Simulation summary

InGaSe2 (Pm)
functional: SevenNet-l3i5+D3(BJ) (machine-learned potential)
bulk modulus: 29 GPa

InGa4As5 (Imm2)
functional: DFT (LDA)
bulk modulus: 70 GPa

Cd2Zn3S3Se2 (R3m)
functional: PET-OMat-S (machine-learned potential)
bulk modulus: 56 GPa

InGa2Al3P6 (Cm)
functional: DFT-PBE
bulk modulus: 76 GPa

Ti3CN2 (Immm)
functional: MACE-MPA-0 (machine-learned potential)
bulk modulus: 285 GPa

NbMoN2 (Pmm2)
functional: DFT-PBEsol
bulk modulus: 358 GPa

KLi4TaO5 (P-1)
functional: MACE-MPA-0 (machine-learned potential)
bulk modulus: 62 GPa

SnSi2Ge (Fmm2)
functional: PET-OMAD-S (machine-learned potential)
bulk modulus: 61 GPa

In2GaAl2P5 (Cm)
functional: PET-OMAD-S (machine-learned potential)
bulk modulus: 74 GPa

In8AsP3Sb4 (P3m1)
functional: PET-OMAD-S (machine-learned potential)
bulk modulus: 49 GPa

Pt3NiSiGe3 (Pm)
functional: PET-OMat-S (machine-learned potential)
bulk modulus: 142 GPa

B2 ScCu (Pm-3m)
functional: PET-OMAD-S (machine-learned potential)
bulk modulus: 90 GPa